Calculated properties

SiOCH model surface of methylated a-SiO2 (2.8 Si-CH3/nm², 1.4 OH/nm²), reaction O-H* + MoO2Cl2 → O-MoO2Cl* + HCl at a full inhibitor layer of acetic acid (bound by AcOH + OH* → C2H3O2* + H2O; 0.7 per nm²), 1.45 nm² cell, gas at 10 Pa
functional: transition-state theory on r2SCAN+rVV10
remark: not checked against measurements; one patch of a glass that a learned potential made; the slab may have a lower form; with estimated vibrations
base-10 logarithm of the per-site net rate in s⁻¹ at 250 °C, assuming no competing reactions: -6.1
base-10 logarithm of the per-site net rate in s⁻¹ at 400 °C, assuming no competing reactions: -4.8
base-10 logarithm of the per-site net rate in s⁻¹ at 550 °C, assuming no competing reactions: -3.9

W(110) (clean surface), reaction MoCl5 → MoCl4* + Cl* at a full inhibitor layer of acetylacetone (enol) (bound by Hacac → C5H7O2* + ½ H2; 2.7 per nm²), less one molecule per cell,, 1.48 nm² cell, gas at 10 Pa
functional: transition-state theory on rev-vdW-DF2//r2SCAN+rVV10
remark: not checked against measurements; from a constrained structure, not a true saddle; its electronic state is in doubt; other bonds change too; the product can fall back, so it assumes a further step that takes 1 s; with estimated vibrations
base-10 logarithm of the per-site net rate in s⁻¹ at 250 °C, assuming no competing reactions: -0.4
base-10 logarithm of the per-site net rate in s⁻¹ at 400 °C, assuming no competing reactions: -0.1
base-10 logarithm of the per-site net rate in s⁻¹ at 550 °C, assuming no competing reactions: 0.1

Ru(0001) (clean surface), reaction [C5H14NSi]* + Hf(NEtMe)4 → NEtMe* + [C5H14NSi]Hf(NEtMe)3* (Hf(NEtMe)4 = tetrakis(ethylmethylamido)hafnium) at a full inhibitor layer of (dimethylamino)trimethylsilane (bound by SiMe3(NMe2) → SiC5H14N* + ½ H2; 1.9 per nm²), 1.57 nm² cell, gas at 10 Pa
functional: transition-state theory on r2SCAN+rVV10
remark: not checked against measurements; from a constrained structure, not a true saddle; with estimated vibrations
base-10 logarithm of the per-site net rate in s⁻¹ at 150 °C, assuming no competing reactions: -30.5
base-10 logarithm of the per-site net rate in s⁻¹ at 250 °C, assuming no competing reactions: -26.0
base-10 logarithm of the per-site net rate in s⁻¹ at 350 °C, assuming no competing reactions: -22.9

amorphous Si3N4 with 4.3 NH2 and 4.3 NH per nm², reaction N-H* + Ge2H6 → N-GeH3* + GeH4, 1.16 nm² cell, gas at 10 Pa
functional: transition-state theory on r2SCAN+rVV10
remark: this method missed its lab check on sticking probabilities; its edge-sharing tetrahedra may be unusually reactive; one patch of a glass that a learned potential made; the slab has a lower form
base-10 logarithm of the per-site net rate in s⁻¹ at 150 °C, assuming no competing reactions: -12.2
base-10 logarithm of the per-site net rate in s⁻¹ at 250 °C, assuming no competing reactions: -9.8
base-10 logarithm of the per-site net rate in s⁻¹ at 350 °C, assuming no competing reactions: -8.2
base-10 logarithm of the per-site net rate in s⁻¹ at 450 °C, assuming no competing reactions: -7.0

amorphous Al2O3 film surface with an areal OH density of 7.2/nm², reaction O-H* + MoCp2H2 → O-MoH2(C5H5)* + CpH (MoCp2H2 = bis(cyclopentadienyl)dihydridomolybdenum) at a full inhibitor layer of acetic acid (bound by AcOH + OH* → C2H3O2* + H2O; 5.4 per nm²), less one molecule per cell,, 1.11 nm² cell, gas at 10 Pa
functional: transition-state theory on rev-vdW-DF2//r2SCAN+rVV10
remark: not checked against measurements; a higher saddle may lie on the way; an unconfirmed saddle; one patch of a glass that a learned potential made; the reference layer relaxed to a lower form; the separated products may be too high; the slab has a lower form; with estimated vibrations
base-10 logarithm of the per-site net rate in s⁻¹ at 150 °C, assuming no competing reactions: -39.7
base-10 logarithm of the per-site net rate in s⁻¹ at 250 °C, assuming no competing reactions: -32.3
base-10 logarithm of the per-site net rate in s⁻¹ at 350 °C, assuming no competing reactions: -27.2